Na2Ga2Se3Te [C2], on the lattice of Ag2Ga2Se3Te
functional: HSE06 hybrid DFT
average nearest-neighbour interatomic distance: 2.496 angstrom
⟨d⟩ from the Na site to its 4 NNs: 2.790 angstrom

trigonal InGaAlN3 [P3m1], at 5 GPa
functional: PET-MAD-S 1.6+D3(BJ) (machine-learned potential)
isotropic average of the lattice thermal conductivity tensor at 300 K: 77.05 W m⁻¹ K⁻¹
phonon thermal conductivity κph in the plane normal to c at 300 K: 91.00 W m⁻¹ K⁻¹
κL along the c axis at 300 K: 49.15 W m⁻¹ K⁻¹
orientation-averaged phonon thermal conductivity at 300 K for isotopically pure material: 79.57 W m⁻¹ K⁻¹

A15 Nb3Au, -1.5% biaxial strain in the (111) plane
functional: r2SCAN meta-GGA
minimum optical phonon frequency ω_min at the Γ point (imaginary modes negative): 78.80 cm-1

tetragonal Sc7InN8 [I4/mmm]
functional: HSE06 hybrid DFT
computed minimum direct band gap: 1.240 eV

tetragonal Bi2S2Te [I4/mmm]
functional: SevenNet-0 (machine-learned potential)
formation energy: -0.2 eV/atom

triclinic Rb2Sb2SSe3 [P1]
functional: r2SCAN meta-GGA
V/N: 36 Å³/atom

hexagonal Zn2C [P63/mmc]
functional: WC
electronic density of states near the Fermi level (within about 0.2 eV): 0.355 states/eV per atom

monoclinic Ba2Bi2O2Te2S [C2/m]
functional: HSE06 hybrid DFT
V/N: 28 Å³/atom

orthorhombic MgHg2Be2S5 [Imm2]
functional: HSE06 hybrid DFT
ρ: 4.981 g cm⁻³
average nearest-neighbour interatomic distance: 2.328 angstrom
a-axis lattice constant: 3.758 angstrom
cell parameter along the b axis: 3.772 angstrom
unit cell dimension c: 28.40 angstrom
⟨d⟩ from the Be site to its 4 NNs: 2.183 angstrom

Sr2AlNbO6 [P4/mmm]
functional: DFT (PBEsol)
computed minimum direct band gap: 1.143 eV

tetragonal SrAg2PbS4 [I-42m]
functional: PET-MAD-S 1.6 (machine-learned potential)
remark: without LO-TO splitting
highest Γ-point phonon frequency: 316 cm-1

rhombohedral TiSnPtS6 [R3], -2.4% biaxial strain in the (0001) plane
functional: r2SCAN meta-GGA
computed electronic band gap: 1.1 eV

tetragonal Ba2RuRhPb2 [P-4m2]
functional: r2SCAN meta-GGA
formation energy: -0.3 eV/atom

zinc-blende cadmium(II) sulfide [F-43m]
functional: r2SCAN meta-GGA
static relative permittivity: 9
observed: CdS (hexagonal, P63mc): static permittivity 8.9 (single crystal)

cubic CaAg2In [Fm-3m], at 4.5 GPa
functional: HSE06 hybrid DFT
remark: without LO-TO splitting
highest Γ-point phonon frequency: 217 cm-1

rhombohedral RbBiSeTe [R3m]
functional: r2SCAN meta-GGA
remark: doubtful
mh* (harmonic average over directions): 1.367 mₑ

monoclinic vanadous chloride (VCl2) [C2/m], +4.5% shear strain between [010] and [001]
functional: HSE06+D3(BJ)
magnetic moment: 0.0 Bohr magnetons per atom

trigonal TaWSiC3 [P3m1]
functional: DFT (PBEsol)
remark: without LO-TO splitting
highest Γ-point phonon frequency: 747 cm-1

tetragonal Fr2MgH4 [I4/mmm]
functional: r2SCAN+SOC
average electron effective mass: 0.40 mₑ

tetragonal Hf2Sn2SeS [P4mm]
functional: r2SCAN meta-GGA
formation energy: -0.8 eV/atom

tetragonal Hg2GeTe4 [I-42m]
functional: r2SCAN meta-GGA
formation energy: -0.1 eV/atom

monoclinic Au6Bi3Te2Se [Cm]
functional: r2SCAN meta-GGA
remark: without LO-TO splitting
highest Γ-point phonon frequency: 139 cm-1

Mg3Zn4O7 [R3m], +1% biaxial strain in the (0001) plane
functional: HSE06 hybrid DFT
computed electronic band gap: 3.0 eV

MgSnO2 [I4mm]
functional: r2SCAN meta-GGA
a-axis lattice constant: 3.813 angstrom
unit cell dimension c: 9.328 angstrom
ρ: 4.286 g cm⁻³
average nearest-neighbour interatomic distance: 2.053 angstrom
average nearest-neighbor distance around Mg (CN = 4): 2.018 angstrom